[HSE06] monoclinic BaBi2In2S10Sr3 in No. 8 (remark: doubtful: it includes the strain energy of another functional's geometry): energy relative to the composition-weighted average of Ba2BiInS5 and Sr2BiInS5 in their Cmc21 forms = 1.018 meV/atom